First-principles data

Hf4Te7Se, sheet / PBE (remark: doubtful: the cell and its end members may not have kept one structure) / energy of mixing from HfSe2 and HfTe2 as such sheets 1.410 meV/atom